Calculated properties

r²SCAN+rVV10 predicts that an AlGa3N4(010) [wurtzite (11-20)]/InGa3N4(010) [wurtzite (11-20)] junction has a work of separation per unit area of 3.97 J m⁻², a shortest interatomic distance across the interface of 1.93 Å and an interfacial dipole shift of 0.14 eV.